Ca2Ge2Te3Se (Pm) was studied in rev-vdW-DF2, where its average electron effective mass equals 0.20 m_0.